Compound  System  Theory  Remark  Result
interstitial H near the interface of pseudomorphic Ge on Si(001)  7.3 Å into the Ge from interface 1, bonded to 2 Ge at charge +1, bonded to 1 Ge at charge -1  DFT-HSE06  one site in one model; one charge is only metastable; a charge may be bound only by the small cell; this method missed its lab check  (0/-1) charge transition level above the Ge VBM -0.25 eV; trap depth below the Ge conduction band, 0/-1 transition 0.69 eV; (0/-1) charge transition level above the Si VBM 0.71 eV; trap depth below the Si conduction band, 0/-1 transition 0.41 eV
Ge dangling bond back-bonded to three Ge atoms near the GeO$_2$/Ge(110) interface  0.7 Å from interface 2 on the Ge side  HISS  one site in one model; one charge is only metastable; the same calculation in HSE06 failed its lab check on Si and SiC  (+1/0) charge transition level above the Ge VBM -0.15 eV
interstitial hydrogen near the interface between Al$_2$O$_3$ and Ge(001)  0.2 Å into the Ge from interface 1, the upper (001) face of Ge against Al2O3, bonded to 1 O at charge +1, bonded to 1 Ge at charge -1  TASK  one site in one model; one charge is only metastable; not converged with the cell's size; the same calculation in HSE06 missed its lab check  (0/-1) charge transition level above the Ge VBM -0.03 eV
oxygen vacancy near the interface of germanium (001) with HfO$_2$  depth 0.4 Å into a-HfO$_2$ above interface 1, the upper Ge(001) face  DFT-r2SCAN  one site in one model; one charge is only metastable; the same calculation in HSE06 missed its lab check  (0/-2) charge transition level above the Ge VBM 0.50 eV
germanium vacancy close to the Ge(001)/SiO$_2$ interface  d = 4.9 Å into Ge from interface 1, 4 bonded Ge neighbours  DFT-HSE06  one site in one model; one charge is only metastable; a nearby site is lower; a lower state of another sort isn't counted; not converged with the cell's size; this method missed its lab check  (-3/-4) charge transition level above the Ge VBM 0.99 eV; trap depth below the Ge conduction band, -3/-4 transition -0.33 eV; ε(-3/-4) − E$_{VBM}$, a-SiO$_2$ 4.39 eV; trap level (-3/-4) below E$_C$ of a-SiO$_2$ 3.08 eV